1. copper impurity at the Σ5 (310)[001] symmetric tilt boundary in fcc iridium, sitting substitutionally on Ir positions, solute excess counted as 4.28 solute atoms per nm²: r²SCAN shortest Cu–Ir interatomic distance 2.74 Å, net atomic charge of the Cu solute from Bader analysis 0.39 e, dilation normal to the GB plane relative to the clean GB -0.05 Å